{"compound": "SnAgRh2", "space_group": "Fm-3m", "method": "PET-MAD-S 1.6 (machine-learned potential)", "wavenumber of the lowest-lying optical phonon at the Brillouin zone centre (negative if imaginary) [cm⁻¹]": 130.1}
{"compound": "Sn2Pb3S4Se", "space_group": "R3m", "system": "biaxially strained by -1.6% in the (0001) plane", "method": "r2SCAN", "V/N [Å³ per atom]": 25.9}
{"compound": "GaLiNiSr", "space_group": "R3m", "method": "r2SCAN", "ΔHf [eV/atom]": -0.27}
{"compound": "SnCaSr2O", "space_group": "P4/mmm", "method": "vdW-DF2", "V/N [Å³ per atom]": 27.2}
{"compound": "AlNi2Pd", "space_group": "P4/mmm", "method": "PET-OMat-S (machine-learned potential)", "K0 [GPa]": 179}
{"compound": "Hg3BeSe2Te2", "space_group": "Pmm2", "method": "r2SCAN", "calculated energy gap [eV]": 0.00}
{"compound": "LiFePb2O6", "space_group": "R3", "method": "r2SCAN", "wavenumber of the lowest-lying optical phonon at the Brillouin zone centre (negative if imaginary) [cm⁻¹]": -309.2}
{"compound": "ordered PbS0.25Se0.5Te0.25", "space_group": "R3m", "method": "r2SCAN", "remark": "without LO-TO splitting", "top zone-centre optical mode [cm⁻¹]": 198}